DFT results

[r2SCAN ΔSCF on r2SCAN+rVV10 geometries] bare TiN(100), N atom (bonded to 2 C and Hf, and to Ti of the surface; N-C 1.46 Å, N-Hf 2.10 Å, N-surface Ti 2.39 Å) of intact adsorbed Hf(NMe2)4, coverage 0.86 per nm² (remark: not checked against measurements): initial-state term of the nitrogen 1s core-level shift (CLS) after adding the adsorbate-free surface's work function, taking nitrogen bonded to 2 C and Hf in an isolated Hf[N(CH₃)₂]₄ molecule as zero = 1.27 eV